Computed values

At the SCAN level, ScYO3 [R-3] shows a calculated energy band gap of 5.02 eV. Experiment gives ScYO3 (phase not stated) a band gap of 5.8 eV (film, co-sputtered on Ge). According to PBEsol, W3Ge5As [C2] (in the Ta3Ge5As lattice) has a calculated energy band gap of 0.00 eV. At the BEEF-vdW level, CaCdCu4O6 [Pmm2] shows a calculated energy band gap of 0.00 eV. At the optB86b-vdW level, RuSF [P3m1] shows a calculated energy band gap of 0.00 eV. According to DD-RSH-CAM, LaScSe3 [Pnma] has a calculated energy band gap of 2.60 eV. At the LDA level, InAl2As3 [Imm2] (-3.6% (001) biaxial strain) shows a calculated energy band gap of 0.96 eV. At the HSE06 level, CuAgCl2 [P-4m2] shows a calculated energy band gap of 1.98 eV. At the PBEsol+D3(BJ) level, MgBe5S2Te4 [P3m1] (uniaxially strained by +1.5% along [0001]) shows a calculated energy band gap of 0.24 eV.